Simulation summary

Calculations on HfCl4 adsorbed on a full inhibitor layer of (dimethylamino)trimethylsilane (bound by SiMe3(NMe2) + H* → SiC3H9* + C2H7N; 3.1 per nm²), less one molecule per cell, on hydroxylated (-111) surface of monoclinic HfO2 with terminal and bridging OH coverages of 2.3 and 2.3 nm⁻², respectively (cell footprint 1.31 nm²) with transition-state theory on optB88-vdW//r2SCAN+rVV10 (remark: not checked against measurements; the reference layer relaxed to a lower form; with estimated vibrations) yield a molecular desorption activation energy from the local Arrhenius slope at 250 °C of 2.16 eV, a lg(k_des/s⁻¹), molecular desorption, T = 150 °C of -6.8, a lg(k_des/s⁻¹), molecular desorption, T = 250 °C of -1.8 and a lg(k_des/s⁻¹), molecular desorption, T = 350 °C of 1.5.